When a C dopant on an O site in cubic antiperovskite Ca$_{3}$GeO [Pm-3m] (1 out of 8) is calculated with N12 (remark: doubtful: the moment doesn't fit the electron count, so bands are partly filled on this k-mesh), the cell spin magnetic moment is 1.238 μ_B and the max. atomic spin moment m$_{s}$ is 0.133 μ_B.
We ran DFT (PBEsol) on a Ge dopant on a B site in SrB$_{2}$PtO$_{6}$ [R-3] (7.14% Ge substitution) and found that its cell spin magnetic moment is 1 μ_B and its max. atomic spin moment m$_{s}$ is 0.149 μ_B.
We ran PBEsol+SOC on Re substituting for Ga in hexagonal InGaO3 [P63/mmc] (1 in 6) (remark: doubtful: the moment doesn't fit the electron count, so bands are partly filled on this k-mesh) and found that its cell spin magnetic moment is 3.364 μ_B, its max. atomic spin moment m$_{s}$ is 2.335 μ_B and its magnitude of the largest atomic orbital magnetic moment is 0.091 μ_B.
We ran mBEEF on neutral interstitial H in lanthanum molybdenum oxide La$_{3}$MoO$_{6}$ [R-3] (40-site supercell) (remark: not the ground state) and found that its cell spin magnetic moment is 11 μ_B and its max. atomic spin moment m$_{s}$ is 2.504 μ_B.
We ran DFT (r2SCAN) on an Ag dopant on a Mg site in Mg$_{4}$P$_{6}$N$_{12}$S [I-43m] (12.5% Ag substitution) and found that its cell spin magnetic moment is 1 μ_B and its max. atomic spin moment m$_{s}$ is 0.285 μ_B.
We ran DFT (LDA) on a Ge dopant on a Ta site in lithium tantalum oxide Li$_{7}$TaO$_{6}$ [R3] (1 out of 4) and found that its cell spin magnetic moment is 1 μ_B and its max. atomic spin moment m$_{s}$ is 0.160 μ_B.
We ran DFT (PBEsol) on a neutral Ag vacancy in a sheet of silver cobalt chloride AgCoCl$_{3}$ (20-site supercell) (remark: not the ground state) and found that its cell spin magnetic moment is 13 μ_B and its max. atomic spin moment m$_{s}$ is 2.446 μ_B.
We ran DFT (r2SCAN) on Re substituting for Si in chalcopyrite MgSiP2 [I-42d] (1 in 8) and found that its cell spin magnetic moment is 0.997 μ_B and its max. atomic spin moment m$_{s}$ is 0.630 μ_B.
When a S dopant on a Cl site (site 3 of 3) in ordered ZnCl$_{1.5}$Br$_{0.5}$ [Pmm2] (1 out of 12) is calculated with optB88-vdW, the cell spin magnetic moment is 1.001 μ_B and the max. atomic spin moment m$_{s}$ is 0.503 μ_B.
When a Mn dopant on an In site (site 1 of 2) in epsilon-InSe [P-6m2] (1 out of 16) is calculated with r2SCAN+D3(BJ), the cell spin magnetic moment is 4 μ_B and the max. atomic spin moment m$_{s}$ is 4.209 μ_B.
When neutral Ti on the Ba site in barium titanium oxide BaTiO$_{3}$ [Amm2] (30-site supercell) is calculated with mBJ, the cell spin magnetic moment is 2 μ_B and the max. atomic spin moment m$_{s}$ is 1.369 μ_B.
When a neutral P vacancy in SrGeP2O8 [C2/c] (48-atom cell) is calculated with DFT (r2SCAN), the cell spin magnetic moment is 1 μ_B and the max. atomic spin moment m$_{s}$ is 0.636 μ_B.
When an Al dopant on a Zn site (site 2 of 2) in magnesium cadmium zinc selenide MgCdZnSe$_{3}$ [P3m1] (1 out of 6) is calculated with r2SCAN+D3(BJ) (remark: doubtful: the moment doesn't fit the electron count, so bands are partly filled on this k-mesh), the cell spin magnetic moment is 0.548 μ_B and the max. atomic spin moment m$_{s}$ is 0.037 μ_B.
We ran DFT (LDA) on a Te dopant on an Al site (4-fold site) in sillimanite (Al$_{2}$SiO$_{5}$) (1 out of 16) and found that its cell spin magnetic moment is 0.999 μ_B and its max. atomic spin moment m$_{s}$ is 0.370 μ_B.
We ran DFT (r2SCAN) on an As dopant on a Se site (site 2 of 3) in Na$_{2}$GeSe$_{3}$ [P2$_{1}$/c] (1 out of 24) and found that its cell spin magnetic moment is 1 μ_B and its max. atomic spin moment m$_{s}$ is 0.389 μ_B.
When a Na dopant on a Ti site in columbite TiO$_{2}$ (1 out of 8) is calculated with DFT (PBEsol), the cell spin magnetic moment is 3 μ_B and the max. atomic spin moment m$_{s}$ is 0.561 μ_B.
When a Bi dopant on a Mg site (site 2 of 2) in magnesium sulfide MgS [Pmmn] (1 out of 24) is calculated with DFT (LDA), the cell spin magnetic moment is 1 μ_B and the max. atomic spin moment m$_{s}$ is 0.530 μ_B.
When W substituting for V in a sheet of PdV2Te6 (1 in 6) is calculated with hybrid DFT (HSE06), the cell spin magnetic moment is 0.000 μ_B and the max. atomic spin moment m$_{s}$ is 0.017 μ_B.
We ran vdW-DF-cx on Re substituting for Se (site 2 of 2) in γ-GaSe [R3m] (1 in 14) and found that its cell spin magnetic moment is 3 μ_B.
When a Sb dopant on a Si site (site 2 of 2) in LuSi$_{2}$NbO$_{8}$ [I-4] (1 out of 8) is calculated with DFT (r2SCAN), the cell spin magnetic moment is 1 μ_B and the max. atomic spin moment m$_{s}$ is 0.156 μ_B.
When a H dopant on an O site (site 4 of 8) in SiO$_{2}$ [C2/m] (1 out of 24) is calculated with DFT (r2SCAN), the cell spin magnetic moment is 1 μ_B and the max. atomic spin moment m$_{s}$ is 0.097 μ_B.
When a Cl dopant on an O site (6-fold site) in barium lutetium oxide Ba$_{2}$Lu$_{2}$O$_{5}$ [P4/mmm] (1 out of 20) is calculated with r2SCAN+rVV10 (remark: doubtful), the cell spin magnetic moment is 0.111 μ_B and the max. atomic spin moment m$_{s}$ is 0.005 μ_B.
When a Ca dopant on a Mo site in 2H-MoSe$_{2}$ (12.5% Ca substitution) is calculated with rVV10 (remark: doubtful), the cell spin magnetic moment is 2.062 μ_B.
We ran DFT (r2SCAN) on a Hf dopant on a Li site (site 2 of 2) in hexagonal LiO (1 out of 16) and found that its cell spin magnetic moment is 3 μ_B and its max. atomic spin moment m$_{s}$ is 0.409 μ_B.
When Cd substituting for Al (site 2 of 4) in Al2TeSe [P3m1] (1 in 16) is calculated with DD-PBE0 (remark: doubtful), the cell spin magnetic moment is 0.500 μ_B and the max. atomic spin moment m$_{s}$ is 0.041 μ_B.
When a neutral Hg vacancy (site 2 of 2) in Cd$_{4}$Hg$_{2}$SSe$_{5}$ [R3] (24-site supercell) is calculated with DFT (PBEsol) (remark: doubtful: the moment doesn't fit the electron count, so bands are partly filled on this k-mesh), the cell spin magnetic moment is 1.19 μ_B and the max. atomic spin moment m$_{s}$ is 0.159 μ_B.
When Mo substituting for Cd in cinnabar-type CdTe [P3121] (1 in 12) is calculated with optB88-vdW (remark: doubtful: the moment doesn't fit the electron count, so bands are partly filled on this k-mesh), the cell spin magnetic moment is 2.111 μ_B and the max. atomic spin moment m$_{s}$ is 1.987 μ_B.
When an Ir dopant on a Ge site in α-quartz GeO$_{2}$ (1 out of 9) is calculated with DFT (LDA), the cell spin magnetic moment is 1 μ_B and the max. atomic spin moment m$_{s}$ is 0.589 μ_B.
We ran DFT (PBEsol) on a Ga dopant on a Cd site in platinum cadmium oxide Pt$_{3}$CdO$_{6}$ [Cmmm] (1 out of 4) (remark: doubtful) and found that its cell spin magnetic moment is 0.000 μ_B and its max. atomic spin moment m$_{s}$ is 0.000 μ_B.
When Hg substituting for B in Mg3BN3 [P4/mmm] (1 in 8) is calculated with DFT (r2SCAN) (remark: doubtful), the cell spin magnetic moment is 1 μ_B and the max. atomic spin moment m$_{s}$ is 0.123 μ_B.
When N substituting for O (site 1 of 2) in KNaWO2F4 [P4/nmm] (25% N) is calculated with DFT (r2SCAN), the cell spin magnetic moment is 1 μ_B and the max. atomic spin moment m$_{s}$ is 0.522 μ_B.
When a Pd dopant on an Ir site (next to 12 Ir) in intermetallic CrIr$_{7}$ [Fm-3m] (1 out of 28) is calculated with DFT (PBEsol) (remark: doubtful), the cell spin magnetic moment is 5.357 μ_B.